DFT results

At the DFT-r2SCAN level, the point defect O(i) in α-quartz silica (P3_221, trigonal) (net spin 0 μB at charge 0 and 1 μB at charge -1) shows a mass-weighted displacement ΔQ between the charge states (0/-1) of 5.54 amu^½ Å and a largest displacement of an atom between the charge states (0/-1) of 0.59 Å.
According to RPBE//rev-vdW-DF2, the reaction RuCp2* → Ru(Cp)* + (Cp)* on Ru(10-11) (remark: this method puts whole depositions too far uphill) has a reaction energy (each species adsorbed separately) of -2.39 eV.